Calculated properties

We ran r2SCAN on cubic Ti6AlGaC2 (Fm-3m) and found that its E_f is -0.71 eV per atom.
We ran HSE06 on orthorhombic AgCu5 (Pmmm) and found that its E_f is 0.04 eV per atom.
When orthorhombic IrGe2 (Pnnm) is calculated with HSE06, the E_f is -0.32 eV per atom.
When rhombohedral AgRhS2 (R-3m) is calculated with HSE06, the E_f is -0.56 eV per atom.
When hexagonal Sc3NiGa3Si2 (P-62m) is calculated with HSE06 (remark: doubtful: it includes the strain energy of another functional's geometry), the E_f is -0.75 eV per atom.
We ran PET-OMat-S (machine-learned potential) on hexagonal Zr3RhGa5 (P-62m) and found that its E_f is -0.66 eV per atom.
We ran r2SCAN+rVV10 on monoclinic CuScBiCrO6 (Cm) and found that its E_f is -2.03 eV per atom.
We ran PET-OMAD-S (machine-learned potential) on cubic TaAg2In (F-43m) and found that its E_f is 0.38 eV per atom.
When trigonal Mg2Cd3HgTe6 (P3m1) is calculated with r2SCAN, the E_f is -0.67 eV per atom.
We ran MACE-MPA-0 (machine-learned potential) on hexagonal Hf4SnPN2 (P-6m2) and found that its E_f is -1.23 eV per atom.
We ran MACE-MPA-0 (machine-learned potential) on rhombohedral Sr2PdZn (R3m) and found that its E_f is -0.47 eV per atom.
When rhombohedral ordered Si0.4Ge0.6 (R-3m) is calculated with r2SCAN, the E_f is 0.01 eV per atom.
We ran PBEsol on tetragonal ordered BeSe0.4Te0.6 (I-4m2) and found that its E_f is -0.50 eV per atom.
When monoclinic BiFeO3 (Pm) is calculated with PBEsol (remark: not the ground state), the E_f is -1.20 eV per atom.
We ran PET-OMat-S (machine-learned potential) on hexagonal Zr6ZnP2 (P-62m) and found that its E_f is -0.74 eV per atom.
We ran optB88-vdW on MoVRuC (P-3m1) (remark: doubtful: it includes the strain energy of another functional's geometry) and found that its E_f is -0.20 eV per atom.